Computed values

| Compound | Space group | Method | Result |
|---|---|---|---|
| UCoAl4 | P-62m, hexagonal | r²SCAN | imaginary part of the interband dielectric function at 0.5 eV 76; imaginary part of the interband dielectric function at 0.75 eV 67; imaginary part of the interband dielectric function at 1 eV 52; imaginary part of the interband dielectric function at 1.25 eV 42; imaginary part of the interband dielectric function at 1.5 eV 36; imaginary part of the interband dielectric function at 2 eV 26 |
| SrCaPt2Ga2 | P-3m1, trigonal | r²SCAN | atomic volume 22.4 Å3/atom |
| Ca2Pt3CuSn4 | P-4m2, tetragonal | r²SCAN | energy width ΔE of the hyperbolic window 0.00 eV; average interband contribution to Im(ε) in the 800–2500 nm range 32 |
| Ag3RuI2Cl6 | C2/m, monoclinic | r2SCAN+rVV10 | magnetization M 0.00 μ_B/atom |
| Sc3Pt2CuIn3 | P-62m, hexagonal | r²SCAN | atomic volume 18.8 Å3/atom |
| Mn2FeCr3O8 | R-3m | r2SCAN+U | formation enthalpy -2.21 eV per atom |
| Tl2TiBr2F4 | I4/mmm | r²SCAN | distance between the nearest titanium and fluorine atoms 1.85 Å; distance between the nearest titanium and bromine atoms 2.57 Å; distance between the nearest thallium and fluorine atoms 3.30 Å |
| Ba3Mg2In7 | R-3m, rhombohedral | r²SCAN | B0 38 GPa |